Computed values

formula & space group & system & functional & remark & result & experiment \\
\hline
cubic Li3SbO3 & I-43m & - & SevenNet-l3i5 (machine-learned potential) & - & E_form -1.8 eV/atom & - \\
cubic calcium titanium trioxide & Pm-3m & - & PBEsol & - & lattice parameter a 3.844 Å; ρ 3.973 g/cc; mean distance to the closest neighbouring atom 2.081 Å & a = 3.81 Å (E2_1 (perovskite type)); CaTiO3 (Pnma): density 4.1 g/cm³ (293 K) \\
cubic Cu4ICl3 & P-43m & -3% biaxial strain in the (111) plane & GLLB-SC & - & calculated band-gap energy 2.2 eV & - \\
AlNbO4 & P-4m2 & - & PET-MAD-S 1.6 (machine-learned potential) & - & average volume per atom 10 Å³/atom & - \\
trigonal HfSSe & P3m1 & - & HSE06 & - & calculated band-gap energy 1.4 eV & - \\
GeSiO4 & P63mc & - & rigid-ion Morse (force field) & - & average volume per atom 19 Å³/atom & - \\
trigonal YAlN2 & P3m1 & -2.4% biaxial strain in the (0001) plane, other dimensions held & PBE & - & electron band mass 0.36 m_e & - \\
orthorhombic InNiZrF7 & Cmcm & - & PBE+U & - & total magnetic moment per atom 0.2 Bohr magnetons per atom & - \\
HfZrN2 & P-3m1 & -0.75% uniaxial strain along [11-20] & LDA & - & calculated band-gap energy 0.0 eV & - \\
rhombohedral In3GaP2As2 & R3m & - & vdW-DF-C09 & - & calculated band-gap energy 0.0 eV & - \\
trigonal Hg2AsI & P3m1 & - & PBEsol & - & density of states N(E) averaged over approximately EF ± 0.2 eV 0.296 states/eV per atom; Fermi-surface average of vF 6.659 10⁵ m/s & - \\
W3Ta3PtAg & Pmmm & -2.25% biaxial strain in the (001) plane & rev-vdW-DF2 & - & calculated band-gap energy 0.0 eV & - \\
trigonal TiMo2NbS8 & P3m1 & - & PBE+D3(BJ) & - & lattice parameter a 3.221 Å; c lattice constant 23.80 Å; ρ 4.575 g/cc; mean distance to the closest neighbouring atom 2.419 Å; minimum distance from Ti to its nearest neighbors 2.399 Å; longest Ti bond length in the first coordination shell 2.408 Å & - \\
cubic CuRh2Se4 & Fd-3m & at 10 GPa & PBEsol & - & average volume per atom 18 Å³/atom & - \\
orthorhombic TiGeSi & F222 & - & PET-OMat-S (machine-learned potential) & - & average volume per atom 15 Å³/atom & - \\
Sn2Si3C4Ge & R3m & +1% biaxial strain in the (0001) plane & LDA & - & density of states N(E) averaged over approximately EF ± 0.2 eV 0.091 states/eV per atom; strain energy per atom 2.954 meV/atom; mean in-plane stress (negative in compression) 3.348 GPa & - \\
monoclinic Mo4Se4TeS3 & Cm & +1% uniaxial strain along [100] & PBE+D3(BJ) & - & longest Se bond length in the first coordination shell 2.525 Å; average lateral strain -0.085 % & - \\
tetragonal BaCaNb2O6 & P4/mmm & -3% biaxial strain in the (001) plane, other dimensions held & WC & - & calculated band-gap energy 0.0 eV & - \\
LaYSc2O6 & Pm & at 4.5 GPa & PBE & - & lattice parameter a 5.944 Å; lattice parameter b 3.610 Å; c lattice constant 6.203 Å; ρ 5.169 g/cc; mean distance to the closest neighbouring atom 2.124 Å; minimum distance from Sc to its nearest neighbors 1.949 Å & - \\
HfSnS2Se2 & P3m1 & -2.25% uniaxial strain along [11-20], other dimensions held & SevenNet-l3i5+D3(BJ) (machine-learned potential) & - & lowest zone-centre optic mode frequency (negative when imaginary) 20.36 cm⁻¹ & - \\
hexagonal TaCuS2 & P63mc & - & PBE & - & average volume per atom 16 Å³/atom & - \\
A15 Nb3Au & - & -2% uniaxial strain along [111] & r2SCAN & doubtful: the average over energy may be far from the value at the Fermi level itself, and can even change the other way & density of states N(E) averaged over approximately EF ± 0.2 eV 1.379 states/eV per atom & - \\
trigonal Zn2SeTe & P3m1 & - & GW (G0W0 from PBE) & - & calculated minimum direct band gap 0.990 eV & ZnSe0.5Te0.5 (alloy, F-43m): band gap 2.3 eV \\
Zr2Al3C4 & P63/mmc & - & PET-OMAD-S (machine-learned potential) & - & E_form -0.5 eV/atom & - \\
MgCdSn2O6 & R3 & +3.6% shear strain between [11-20] and [0001] & MACE-MPA-0 (machine-learned potential) & - & strain energy per atom 2.130 meV/atom; τ 1.509 GPa & - \\
trigonal GeSSe & P3m1 & +2% uniaxial strain along [11-20], other dimensions held & LDA & - & density of states N(E) averaged over approximately EF ± 0.2 eV 0.213 states/eV per atom; strain energy per atom 3.192 meV/atom; uniaxial tensile stress (negative in compression) 2.499 GPa & - \\
tetragonal Cs2SnBrClI4 & I4mm & +3% biaxial strain in the (001) plane, other dimensions held & PBEsol & - & calculated minimum direct band gap 0.522 eV & - \\
orthorhombic SnAsGe2 & Pmm2 & - & PET-OMat-S (machine-learned potential) & - & VRH shear modulus G 26.59 GPa; aggregate Young's modulus Y (VRH) 69.78 GPa; ν (Hill average) 0.312; polycrystalline longitudinal elastic wave velocity vl 3.906 km/s; polycrystalline transverse sound velocity 2.042 km/s; elastic-constant Debye temperature TD 242.5 K & - \\
RuNbO4 & Cmmm & - & PBEsol & - & elastic-constant Debye temperature TD 526.4 K & - \\
wurtzite magnesium telluride & - & +2.4% uniaxial strain along [0001] & HSE06@PBE & - & calculated minimum direct band gap 3.004 eV & unstrained MgTe (β, wurtzite, P63mc): band gap 3.49 eV (direct) \\
trigonal Zn4SeTe3 & P3m1 & - & PBEsol & - & directionally averaged hole effective mass (harmonic mean) 0.211 m_e; VRH shear modulus G 24.28 GPa; aggregate Young's modulus Y (VRH) 63.16 GPa; elastic constant C11 86.87 GPa; elastic constant C12 39.13 GPa & - \\
rhombohedral Co4GeSi3 & R3 & +2% uniaxial strain along [11-20], other dimensions held & SevenNet-0 (machine-learned potential) & - & strain energy per atom 4.008 meV/atom; uniaxial tensile stress (negative in compression) 5.542 GPa & - \\